Li$_{5}$IrO$_{4}$ in C2/m, #12, neutral H at an interstitial site (H$_{i}$), 30-atom cell
functional: r2SCAN
density of states within about 0.4 eV of the Fermi level: 0.141 states/eV per atom
spin polarisation near the Fermi level: -95.99 %
net spin moment of the cell: 5 μB
largest spin moment on one atom: 1.382 μB